DFT results

[r2SCAN] CuCoNiO₄ in Imma, #74, neutral cobalt vacancy, supercell of 28 atoms: mean outward shift of the defect site's first shell of neighbours = 0.148 Å, largest shift of a host atom = 0.205 Å
[r2SCAN] AuCu₇Sn₈ in P3̄m1, #164, neutral copper vacancy (site 2 of 4), supercell of 48 atoms: mean outward shift of the defect site's first shell of neighbours = -0.071 Å, largest shift of a host atom = 0.089 Å
[r2SCAN] Y₂SSeH₂ in P3̄m1, #164, neutral sulfur vacancy, supercell of 24 atoms: mean outward shift of the defect site's first shell of neighbours = -0.045 Å, largest shift of a host atom = 0.105 Å
[r2SCAN] CdZn₂SeTe₂ in C222, #21, neutral selenium-on-tellurium antisite, supercell of 24 atoms: mean outward shift of the defect site's first shell of neighbours = -0.130 Å, largest shift of a host atom = 0.141 Å